formula & case & method & result \\
\hline
Ru(cyclo[C(CH$_2$CH$_2$)CHCHCHCH]) on the mixed Al/Ru-terminated RuAl(110) surface & - & rev-vdW-DF2 & shortest bond from adsorbate Ru to surface Ru 2.40 Å; shortest Ru–Al bond length between adsorbate and surface 2.52 Å; shortest C–Ru bond length between adsorbate and surface 2.20 Å; shortest H–Ru bond length between adsorbate and surface 1.86 Å; longest carbon-hydrogen bond length in the adsorbate 1.21 Å; longest C-C bond length in the adsorbate 1.51 Å \\
Ru(Me-amd)2(CO)2 adsorbed on Ru(0001) precovered with 5.7 NH per nm² & 1.59 nm² cell, Me-amd: N,N'-dimethylacetamidinate & rev-vdW-DF2 & shortest bond from adsorbate Ru to surface Ru 2.77 Å; shortest N–Ru bond length between adsorbate and surface 2.14 Å; shortest H–Ru bond length between adsorbate and surface 2.01 Å; shortest C–Ru bond length between adsorbate and surface 2.02 Å; longest carbon-nitrogen bond length in the adsorbate 1.48 Å; length of the C–C bond in the adsorbed state 1.51 Å \\